DFT results

* α-quartz SiO₂, K at an interstitial site next to Mg incorporated on the Si sublattice (Kᵢ–Mg_Si), charge 0, spin 1/2, about C1 symmetry, nucleus: Si with 4 O at 1.59 to 1.66 Å, 3.65 Å from the atom with the most spin: DD-PBE0 on HSE06 geometries (remark: HSE06, which gave the structure, may spread the hole too far; the isotropic part lacks core polarization) isotropic ²⁹Si hyperfine coupling a 4.58 MHz, axial ²⁹Si hyperfine coupling b (A∥ = a + 2b) -1.82 MHz
* wurtzite Al₀.₆₇Sc₀.₃₃N co-doped with Ca (8.33% of cation sites) and Ti (8.33% of cation sites), zero external stress, random alloy modelled by one Al₂₄Sc₁₆Ti₄Ca₄N₄₈ SQS, no domain walls: PBEsol (remark: not checked against measurements) piezoelectric constant e31 -0.72 C/m², piezoelectric constant e15 -0.19 C/m², piezoelectric constant e31,f of a clamped film -4.03 C/m²
* hexagonal BN, O incorporated on the N sublattice next to O incorporated on the N sublattice (ON–ON), at the measured lattice, charge +1, spin 1/2, about Cs symmetry, nucleus: N with 3 B at 1.45 Å, 3.88 Å from the atom with the most spin, mean of 2 alike: HSE06 principal ¹⁴N hyperfine value (smallest in size) 0.59 MHz, principal ¹⁴N hyperfine value (middle in size) 0.60 MHz, principal ¹⁴N hyperfine value (largest in size) 1.15 MHz, core-polarization part of the isotropic ¹⁴N hyperfine coupling -0.04 MHz
* gas-phase ion-pair formation e⁻ + NbPhF4 → NbF4⁻ + Ph⁺ + e⁻: r2SCAN-D4//ωB97X-D3(BJ) (remark: not checked against measurements) thermochemical threshold energy at 0 K 9.72 eV
* diamond(111), with one H on each top C atom, after replacing 4.6 H per nm² by Cl, in-plane supercell area: 0.88 nm2: r2SCAN+rVV10 (remark: from a provisional projection) mean ICOHP of the intact back bonds to C before the modification (surface C bonded to 1 Cl of the added atoms) -10.78 eV, mean ICOHP of the intact back bonds to C after the modification (surface C bonded to 1 Cl of the added atoms) -10.88 eV
* α-Al₂O₃, Y incorporated on the Al sublattice next to Y incorporated on the Al sublattice (YAl–YAl), charge -1, spin 1/2, about C1 symmetry, nucleus: O with 3 Al at 1.81 to 2.04 Å and 1 Y at 2.26 Å, 3.09 Å from the atom with the most spin: r2SCAN on HSE06 geometries (remark: in a test radical the isotropic part was over 25% off the all-electron value) isotropic ¹⁷O hyperfine coupling a -54.1 MHz, axial ¹⁷O hyperfine coupling b (A∥ = a + 2b) -3.53 MHz
* the reaction Rh(hfac)(CO)2(g) + 1/2 CH3OH(g) → Rh(s) + 1/2 Hhfac(g) + CF3CHO(g) + 1/4 C2H4(g) + 5/2 CO(g), Hhfac: hexafluoroacetylacetone (enol), hfac: hexafluoroacetylacetonate: rev-vdW-DF2 (remark: this method missed its lab check, putting depositions too far uphill) electronic reaction energy 2.46 eV, reaction free energy with each gas at 1 bar (200 °C) 0.14 eV, reaction free energy with each gas at 1 bar (300 °C) -0.30 eV, reaction free energy with each gas at 1 bar (400 °C) -0.73 eV
* SiH(CH₃)₃(a) → Si(CH₃)₃(a) + H(a) on the Mo(110) surface with a preadsorbed fluorine density of 10.7 atoms/nm², periodic surface cell of 1.12 square nanometres: optB88-vdW//rev-vdW-DF2 (remark: the same calculation in rev-vdW-DF2 missed its lab check on clean surfaces' barriers; the layer has a lower arrangement that the search missed; the layer rearranges into a higher form than its reference, and a lower one may exist; any barrier to entering the layer is left out) energy of the transition state relative to the gas-phase reactant -0.98 eV